N_O in a-InGaZnO4 (cooling rate 270 K/ps), O position, pre-defect bond distances (Å): 1.84 (Ga), 1.98 (Zn), 2.15 (Zn), 2.20 (In) | r²SCAN (remark: a learned potential made the glass; not checked against measurements, and a related check on crystals missed; a single hole may be bound too weakly; one site in one model) | (+/0) CTL below the CBM: 1.22 eV | (0/-) CTL below the CBM: 0.64 eV | (+/0) CTL above the VBM: 0.19 eV | (0/-) CTL above the VBM: 0.77 eV